crystal; case; theory; remark; ionization potential [eV]
HfSn₂S₅Se; 2D sheet, +1.5% biaxial strain in its plane; HSE06@PBE; doubtful; 6.98